First-principles data

According to r2SCAN, FeCoGe4 (space group I4/mcm) has a net magnetic moment μ of 0.00 μB per atom.
According to r2SCAN+U, KBa2NpO5 (space group Immm) has a net magnetic moment μ of 0.00 μB per atom.
According to r2SCAN+U, In2UCl6 (space group P21/c) has a net magnetic moment μ of 0.22 μB per atom.
According to r2SCAN, Yb2NCl3 (space group P-1) has a net magnetic moment μ of 0.17 μB per atom.